Simulation summary

According to HSE, a Zr-for-vanadium substitution in TaVSi2As2 in P4mm (1-in-4 replacement) has an electronic density of states near the Fermi level (within about 0.4 eV) of 0.200 states/eV per atom.